First-principles data

[DD-PBE0 on HSE06 geometries] elemental silicon, nearest-neighbor Sn_Si–Fe_i pair, charge +1, spin 3/2, about C2v symmetry, nucleus: Si with 4 Si at 2.33 to 2.36 Å, 4.8 Å from the atom with the most spin, mean of 2 alike (remark: the isotropic part lacks core polarization): ²⁹Si Fermi contact term = -1.71 MHz, ²⁹Si anisotropic HFCC A_aniso (A∥ = A_iso + 2A_aniso) = -0.97 MHz